Simulation summary

Calculations on a (111) superlattice of perovskite CaTiO3 and CaHfO3 (3 and 1 cation planes in turn, stress-free, space group P21/c, pseudocubic axes a ≤ b ≤ c) with LDA (remark: not checked against measurements) yield an a-axis lattice constant of 3.801 Å, a unit-cell edge length b of 3.818 Å, a c of 3.818 Å, a cell volume divided by the number of formula units of 55.38 Å3, a mean angle subtended at a shared anion by adjacent octahedral cations of 150.7 deg and a maximum deviation of the cell angles from 90° of 1.4 deg.